Simulation summary

[OFR2] hexagonal CaY2Ag6 (P6/mmm), neutral H at an interstitial site, 27 atoms/cell: density of states within about 0.4 eV of the Fermi level = 0.555 states/eV per atom
[r2SCAN+rVV10] tetragonal Ti5CN4 (I4/mmm): energy of formation = -1.86 eV per atom
[WC] BaPbSn2O6 (Pmm2), neutral O vacancy (site 4 of 4), 40-atom cell, from the pure elements (remark: doubtful: it includes the strain energy of another functional's geometry): defect formation energy = 3.83 eV
[r²SCAN] orthorhombic Ti6Mo2AlCo3 (Cmmm): net moment = 0.09 μB per atom
[PBEsol] MnZn2WO6 (R3), Cd substituting for Mn, 1 in 4 (remark: not the ground state): net spin moment of the cell = 15 μB, largest spin moment on one atom = 4.065 μB
[HISS] Mg2LaSnGe, (100) film, about 9 Å thick, with Cd for the outermost Mg: work function = 3.29 eV
[HSEsol] tetragonal Zr4N3 (I4/mmm), (100) surface, t_film = 9.1 Å (remark: doubtful: it includes the strain energy of another functional's geometry): surface energy = 1.78 J/m²
[PBEsol] trigonal AgCu4Al3 (P3m1), (11-20) surface, t_film = 5.5 Å (remark: doubtful: the k-mesh, or the interpolation on it, may be too coarse): density of states within about 0.2 eV of the Fermi level = 0.385 states/eV per atom
[HSE06] monoclinic Zr2NiCu (P21/m), (010) surface, t_film = 8.3 Å: work function = 3.79 eV
[PBEsol] triclinic Mn10FeOs (P1): density of states within about 0.4 eV of the Fermi level = 1.292 states/eV per atom, shear modulus (Hill average) = 157.3 GPa, Young's modulus (Hill average) = 405.6 GPa, highest zone-centre vibration of the computed cell = 326.0 cm⁻¹, energy of mixing from Mn5Fe and Mn5Os in the Cm structure = -5.231 meV/atom, Poisson's ratio (Hill average) = 0.289
[r²SCAN] monoclinic Ti2NbC (C2/m), (110) surface, t_film = 10.3 Å: surface energy = 2.37 J/m²
[PBEsol] hexagonal Sc3RuAl3Sn2 (P-62m), substitutional Hf impurity at the Sc site, on 1 of 9 sublattice sites: density of states within about 0.4 eV of the Fermi level = 0.342 states/eV per atom